F on O's site next to Ti on Hf's site in monoclinic HfO2 (P21/c) (charge 0, spin 1/2, on the O site with 3 Hf at a mean 2.08 Å, about C1 symmetry, nucleus: Hf with 7 O at 2.04 to 2.25 Å, 3.32 Å from the atom with the most spin) was studied in DD-PBE0 on HSE06 geometries, where its Voronoi spin population of the atom equals 0.001 electrons.